Computed values

Calculations on a surface Ga atom (bonded to 3 O, and to C of the adsorbate; 0.1 Å above the adsorbate-free surface's top heavy atom; one of 2 alike) beside reacted AlEt3 (split into C4H10Al (on Ga and O) and C2H5 (on Ga)) on pristine (010) facet of β-phase Ga2O3 (coverage 0.73 × 10¹⁴ cm⁻²) with PBEsol ΔSCF on r2SCAN+rVV10 geometries (remark: its lab check passed, but had no case like this; the surface is metastable, as it has a lower form; its calibration, in a metal, may not carry over; other products may be lower) yield a Ga 2p3/2 BE (vs. E_vac of the adsorbate-free surface, one-point calibration to experiment) of 1122.65 eV.